2H-WS2, Pd_i, at the chemical-potential limit giving the lowest formation energy, Δμ(Pd) = -0.04 eV (elemental reference); r²SCAN+rVV10 with HSE06 band edges (remark: a lower state may be missing; the defect may not keep this charge in a larger cell; not checked against measurements); defect formation energy at the valence band maximum (q = +2) 1.94 eV; defect formation energy at the valence band maximum (q = +1) 1.65 eV